Simulation summary

Compound	Space group	Case	Functional	Remark	Result
Si(CH3)2(N(CH3)2)(OCH3) + CH3OH → Si(CH3)(N(CH3)2)(OCH3)2 + CH4 (gas phase)	-	-	PW6B95-D3(BJ)//ωB97X-D3(BJ)	the same calculation in ωB97M-V missed its lab check on activation energies	activation enthalpy at 298 K (from separated reactants, singlet path) 162.9 kJ/mol
Si2H6* → SiH3SiH2* + H* on Ru(10-15) precovered with 5.9 Si/nm²	-	slab area 1.35 × 10⁻¹⁴ cm² per cell	rev-vdW-DF2	not checked against measurements; an adsorbate has partly split; an adsorbed state may be short-lived; it may split as it lands	reaction energy (each species adsorbed separately) -1.07 eV
C interstitial near the Al2O3/4H-SiC(0001) interface	-	0.5 Å from interface 2 on the amorphous Al2O3 side, C face (000-1) of 4H-SiC, q = +2: 1 C + 3 Si bonds, q = -4: 2 Al + 1 C + 1 Si bonds	HISS	one site in one model; the glass itself may hold the carrier; includes a wider rearrangement of the stack; involves a charge that breaks a bond of the interface's own; the defect moves or rebonds away from this site; not converged with the cell's size; the same calculation in HSE06 missed its lab check	transition level above valence band of 4H-SiC (-3/-4) 3.43 eV
non-crystalline In–Ga–Zn oxide with [In]:[Ga]:[Zn] = 3:2:1	-	O atom (bonded to 4 In; 3.67 Å from the defect) at interstitial H (charge -1; as a hydroxyl; nearest metals Ga at 2.3 Å, Zn at 2.6 Å, In at 2.7 Å, Ga at 2.7 Å and Ga at 3.0 Å)	HSE06 on r2SCAN geometries	such values missed their lab check; a learned potential made the glass; it may ionize in a larger cell; metals trap two of the electrons, and in HSE06 such forms are almost never as stable as charge +1	quadrupole coupling C_Q of ¹⁷O 3.47 MHz
monoclinic zirconium dioxide	P21/c	Ca(Zr)-N(O), charge +2, spin 1/2, on the O site with 3 Zr at a mean 2.09 Å, about C1 symmetry, nucleus: Ca with 6 O at 2.17 to 2.37 Å and 1 N at 2.94 Å, part of the defect, 2.94 Å from the atom with the most spin	HSE	the isotropic part lacks core polarization	isotropic ⁴³Ca hyperfine coupling a 0.49 MHz; axial ⁴³Ca hyperfine coupling b (A∥ = a + 2b) -0.17 MHz
Hf0.5Zr0.5O2:Al (Pca2₁, 6.25% cation-site substitution, 1.56% of O sites vacant for charge balance)	-	(001) film, +1% biaxial strain, one Hf15Zr15Al2O63 SQS, lowest-barrier unconstrained switching path found, 32 f.u.	r2SCAN+rVV10	-	volume per cation site (at the transition state) 33.88 Å³; theoretical band gap (at the transition state) 3.85 eV
indium gallium oxide (amorphous, 1 In per 5 Ga)	-	O atom (neighbours Ga at 1.88 Å (which has 5 O), Ga at 1.96 Å (5 O), In at 2.19 Å (6 O), In at 2.33 Å (6 O)), quenched, defect-free, sample ID 4, 1 eV broadening applied, energy calibrant: measured ZnO peak	LAK with a full core hole on r2SCAN geometries	not checked against measurements; a learned potential made the glass	peak cross-section of the O K-edge absorption (1st of 3 peaks) 1.56 Mb; peak cross-section of the O K-edge absorption (2nd of 3 peaks) 0.66 Mb; peak cross-section of the O K-edge absorption (3rd of 3 peaks) 0.68 Mb
initially clean Ag(111) after adsorption of 10.4 F atoms per nm²	-	reaction F(g) → F(surface), periodic surface cell, 0.86 nm² in area	r2SCAN+rVV10	this method missed its lab check; a rebuilt layer, which a real surface needn't reach	mean reaction energy (from zero up to this coverage) -3.48 eV
sinoite (disilicon dinitride oxide)	-	B(Si)-V(O), most stable geometry for each charge state	HSE	the supercell may bias an open shell's anisotropy; not checked against measurements	slope of the formation energy with tensile biaxial strain in the (001) plane (charge 0) 13 meV/%; slope of the formation energy with tensile strain under uniaxial stress along [100] (charge 0) -23 meV/%
a single Hf adatom on monolayer h-BN	-	-	r2SCAN+rVV10	this method missed its lab check on metal adatoms	adsorption energy from the free atom (negative if bound) -0.856 eV
clean Al(111)	-	ordered monolayer of the thiol C4H10S (R-SH → RS* + ½ H2, R = butyl), areal density 3.63 nm⁻², 1-molecule supercell	rev-vdW-DF2	not checked against measurements; a thicker slab binds a little more weakly	reaction energy per molecule (from the uncoated surface and the gas, negative if favourable) -1.51 eV; reaction energy per area (from the uncoated surface and the gas, negative if favourable) -5.5 eV/nm²
the aqueous cleavage of the Si-N bond of Si(NH2)(OH)2-NH2 (a cluster model of silicon nitride) by OH⁻	-	3 further explicit waters, etchant at 1 mol/L, associative path	ωB97M-V/C-PCM//B3LYP-D4	this method missed its lab check	Gibbs energy of the fourth intermediate relative to the separated reactants (adduct, 25 °C) 12.6 kJ/mol; Gibbs energy of the fourth transition state relative to the separated reactants (Si-N breaks, 25 °C) 10.4 kJ/mol